Compound & Symmetry & System & lab value & Method & Result \\
\hline
Pt$_2$CuAl$_5$ & Pm & - & - & PBEsol & average DOS within approximately ±0.2 eV of the Fermi level 0.285 states/eV per atom \\
KScSn$_2$O$_6$ & Pmm2 & -1.5% (010) biaxial strain & - & PBE & lattice parameter a 3.399 angstrom; unit-cell parameter b 7.888 angstrom; c 5.134 angstrom; theoretical density 5.037 g/cm³; average distance from each atom to its closest neighbor 2.088 angstrom; d$_{min}$(Sn–first shell) 1.980 angstrom \\
NbWMo$_2$ & Pm & -3% (001) biaxial strain & - & PBE & average DOS within approximately ±0.2 eV of the Fermi level 0.463 states/eV per atom; ΔE vs. the undeformed cell 36.27 meV/atom; ⟨σ$_∥$⟩ (tension positive) -11.83 GPa \\
Cu$_2$CdTiSe$_4$ & I$\bar{4}$2m & - & - & r2SCAN & theoretical density 5.368 g/cm³; average distance from each atom to its closest neighbor 2.449 angstrom; lattice parameter a 5.771 angstrom; c 11.21 angstrom; average nearest-neighbor distance at the 4-coordinate Ti site 2.419 angstrom \\
Co$_2$ZrSi$_2$ & I4/mmm & ε_[001] = -1.5%, uniaxial & - & PET-OMAD-S (machine-learned potential) & mean atomic volume 13.1 Å³/atom \\
Er6Mn22Al & Fm-3m & - & - & PBE & E$_{form}$ -0.01 eV per atom \\
LaRu2As2 & I4/mmm & - & - & r2SCAN & mean atomic volume 19.1 Å³/atom \\
Se & Pmma & +1.5% (010) biaxial strain & unstrained Se (grey (trigonal), P3121): band gap = 1.8 eV & PBEsol & computed band gap 0.00 eV \\